Simulation summary

Task: estimate the HSE12s result for a (010) slab of double perovskite La2ZnTiO6 (11.2 Å film).
Answer: electron affinity 1.9 eV

Q: What does GGA-PBEsol give for a thin film exposing the (110) face of CdZnS2 (about 10 Å thick ({21-30} on the underlying hexagonal axes))?
A: The electron affinity is 4.2 eV.

Q: What does TM give for a (100) slab of TlSe-type InGaSe2 in I4/mcm, no. 140 (4.1 Å film)?
A: The electron affinity is 5.2 eV.

Task: estimate the rev-vdW-DF2 result for a sheet of CdMn2Br6 in C2/m (2 layers).
Answer: electron affinity 4.7 eV

Task: estimate the r²SCAN result for a (100) slab of tetragonal Na2AgAsS4 in I-4, no. 82 (10.5 Å film).
Answer: electron affinity 4.0 eV

Q: What does N12 give for a (010) slab of monoclinic Sn2GeSi in Pm, no. 6 (14.8 Å film, hydrogen-capped)?
A: The electron affinity is 3.6 eV.

Q: What does r2SCAN+D3(BJ)-ATM+SOC give for a (11-20) slab of rhombohedral Al2PSb in R3m, no. 160 (4.1 Å film)?
A: The electron affinity is 3.7 eV.

Task: estimate the PBEsol+D3(BJ) result for a (010) slab of orthorhombic Ag2GeS2Te in Imm2, no. 44 (11.9 Å film).
Answer: electron affinity 4.8 eV

Task: estimate the r²SCAN result for a (100) slab of orthorhombic KPbF2Br in Cmcm, no. 63 (11.9 Å film).
Answer: electron affinity 2.0 eV

Q: What does GGA-PBEsol give for a (110) slab of tetragonal ZrGeO4 in I41/amd, no. 141 (7.1 Å film)?
A: The electron affinity is 4.3 eV.

Task: estimate the GGA-PBEsol result for a (001) slab of InRhO3 perovskite (5.3 Å film).
Answer: electron affinity 5.1 eV

Task: estimate the r2SCAN+rVV10 result for a (010) slab of monoclinic Pb2FeBiO6 in C2/m, no. 12 (5.7 Å film) (remark: not the ground state).
Answer: electron affinity 4.2 eV

Task: estimate the AM05 result for a (10-11) slab of trigonal CaMg2P2O8 in P-3, no. 147 (11.5 Å film).
Answer: electron affinity 1.6 eV

Task: estimate the r2SCAN+D3(BJ) result for a (110) slab of monoclinic HfV2O6 in C2/m, no. 12 (12.9 Å film).
Answer: electron affinity 4.4 eV

Task: estimate the HSE result for a two-dimensional structure of Bi2Te3.
Answer: electron affinity 4.1 eV

Q: What does BEEF-vdW give for a (100) slab of monoclinic Pd2Te2SeS in P21, no. 4 (6.1 Å film)?
A: The electron affinity is 4.7 eV.

Q: What does HSE12s give for a (10-11) slab of rhombohedral LaLuO3 in R-3, no. 148 (9.6 Å film)?
A: The electron affinity is 1.0 eV.

Task: estimate the HSE result for a (010) slab of orthorhombic ZnVO3 in Cmcm, no. 63 (15.2 Å film).
Answer: electron affinity 3.8 eV

Task: estimate the mBEEF result for a (001) slab of monoclinic BiGaO3 in P21/c, no. 14 (15.1 Å film).
Answer: electron affinity 2.7 eV

Task: estimate the EV93 result for the (10-10) surface of CaZnO2 in P3121 (6.3 Å film).
Answer: electron affinity 2.1 eV

Task: estimate the HISS+SOC result for a (110) slab of monoclinic Ba4Bi2S in C2/m, no. 12 (8.9 Å film).
Answer: electron affinity 2.0 eV

Q: What does r2SCAN+rVV10 give for a (110) slab of rutile PbO2 (14.1 Å film)?
A: The electron affinity is 7.6 eV.

Q: What does HSE give for a (001) slab of monoclinic Na3ScF6 (16.2 Å film)?
A: The electron affinity is 0.8 eV.

Task: estimate the r²SCAN result for a (110) slab of orthorhombic GaTaO4 in Pnc2, no. 30 (8.5 Å film).
Answer: electron affinity 4.7 eV